Calculated properties

According to r²SCAN+rVV10, Ba2Pd4Bi3As in P-4m2 has an ε_2^inter(0.5 eV) of 63, an ε_2^inter(0.75 eV) of 38, an ε_2^inter(1 eV) of 34, an ε_2^inter(1.25 eV) of 20, an ε_2^inter(1.5 eV) of 13 and an ε_2^inter(2 eV) of 7.6.
According to r²SCAN+U, Rb2KUBr8 in P2/m has an atomic volume of 44.6 Å³/atom.
According to r2SCAN meta-GGA, ZrTi3Fe2 in P4/mmm has a plasma frequency of 3.79 eV, a √⟨v_F²⟩ of 3.09 ×10⁵ m/s, a figure of merit ρ_0λ of 11.4 ×10⁻¹⁶ Ω m², a minimum unscreened plasma frequency of 2.56 eV, an ω_p,max of 4.27 eV and a ρ_0λ along the best axis of 9.06 ×10⁻¹⁶ Ω m².
According to r²SCAN+rVV10, B1 LaP has an ε′(633 nm) of 8.3 and an ε_2 at 633 nm of 8.2.
At the r²SCAN+rVV10 level, C6H4N2S3 in Cc shows a G-modulus of 7.1 GPa, a Young's modulus E of 17.9 GPa, a Poisson's ratio of 0.26, a D_calc of 1.76 g/cc, a bulk modulus under hydrostatic loading of 12.4 GPa and a universal elastic anisotropy index of 3.1.
According to r²SCAN+rVV10, LaI2Cl in Cmcm has an occupied Cl 3p band center relative to the valence band maximum of -2.67 eV.
At the r2SCAN meta-GGA level, DyHg3 in P63/mmc shows a density of states at the Fermi level with spin-orbit coupling of 0.49 per eV per atom.
At the r2SCAN meta-GGA level, La2PdPt3In2 in P3m1 shows an average QTAIM charge of La of 1.61 e, an average QTAIM charge of Pd of -0.70 e, an average QTAIM charge of Pt of -1.18 e and an average QTAIM charge of In of 0.52 e.
At the r2SCAN meta-GGA level, VPt2Au in P4/mmm shows a plasma frequency of 5.03 eV, a √⟨v_F²⟩ of 4.55 ×10⁵ m/s, a figure of merit ρ_0λ of 9.89 ×10⁻¹⁶ Ω m², a minimum unscreened plasma frequency of 3.51 eV, an ω_p,max of 5.64 eV and a ρ_0λ along the best axis of 8.10 ×10⁻¹⁶ Ω m².
According to r2SCAN meta-GGA, Li2LaPuO2Se2 in P4mm has an ab-plane hole mass of 10 m_0.
At the r2SCAN meta-GGA level, Hf2PN in P63/mmc shows a plasma frequency of 3.14 eV, a √⟨v_F²⟩ of 6.80 ×10⁵ m/s, a figure of merit ρ_0λ of 35.1 ×10⁻¹⁶ Ω m², a minimum unscreened plasma frequency of 2.73 eV, an ω_p,max of 3.33 eV and a ρ_0λ along the best axis of 30.8 ×10⁻¹⁶ Ω m².
According to r2SCAN meta-GGA, Ca2Ni2Ga3 in C2/m has an average QTAIM charge of Ca of 1.33 e, an average QTAIM charge of Ni of -0.79 e and an average QTAIM charge of Ga of -0.35 e.